DFT results

## ScMgIn6 (P4/mmm)
r²SCAN results
mean Bader basin volume (Sc): 13.7 Å³
mean Bader basin volume (Mg): 7.8 Å³
mean Bader basin volume (In): 27.6 Å³

## tetragonal Pd9 Sn1 Ta2 (P4/mmm)
r²SCAN results
volume: 15.6 Å³ per atom

## Sr3Ir8B6 (Fmmm)
r²SCAN results
calculated band gap: 0.00 eV

## monoclinic Ba1 O9 Rb1 Sc1 Si3 (P2_1/c)
r²SCAN shifted to the HSE06 gap results
onset of direct absorption at 1 per μm: 6.98 eV
calculated onset above band gap: 0.48 eV
onset of direct absorption at 10 per μm: 7.31 eV
direct absorption at 589 nm: 0.00 per μm
efficiency of an ideal solar cell 0.5 μm thick by direct absorption: 0.0 %

## ε-Bi2O3 (Pccn)
r²SCAN results
distance to the next valence band: 0.10 eV

## K2SrUSe4 (P2/m)
r²SCAN+rVV10 results
electrons per atom (filled shells, K 3p): 6.0
band centre from the valence band top (filled shells, K 3p): -13.98 eV
electrons per atom (filled shells, U 6d): 2.3
electrons per atom (filled shells, U 5f): 2.9
band centre from the valence band top (filled shells, U 5f): -0.86 eV
electrons per atom (filled shells, Se 4p): 4.9

## orthorhombic La2 Pt1 Rh1 Zn4 (Amm2)
r²SCAN results
volume: 19.9 Å³ per atom

## rhombohedral Bi1 Sc3 Te8 Tl4 (R-3m)
r²SCAN+rVV10 results
mean Bader charge (Tl): 0.48 e
mean Bader charge (Bi): 0.85 e
mean Bader charge (Sc): 1.70 e
mean Bader charge (Te): -0.98 e

## orthorhombic Al1 Fe3 Rh4 (Pmmm)
r²SCAN results
reflectance (450 nm): 56 %
reflectance (550 nm): 55 %
reflectance (633 nm): 56 %
reflectance (650 nm): 57 %

## BaIn3Sn (Cmcm)
r²SCAN results
unscreened plasma energy of free electrons: 4.40 eV
least unscreened plasma energy over polarisations: 2.00 eV
lowest plasmon: 10.65 eV
plasmonic quality −ε1/ε2 at 633 nm: 0.01
sunlight absorbed by an opaque piece: 37 %
daylight through a 10 nm film: 16 %

## tetragonal Al1 C1 Hf2 Sc1 (P4/mmm)
r²SCAN results
formation energy: -0.61 eV per atom

## triclinic NH4Fe(SO4)2·2H2O (P1)
r²SCAN+U+rVV10 shifted to the HSE06 gap results
refractive index at long wavelengths: 1.65
electronic permittivity: 2.71
refractive index at 589 nm: 1.68
birefringence at long wavelengths: 0.082
birefringence at 589 nm: 0.100
Abbe number: 25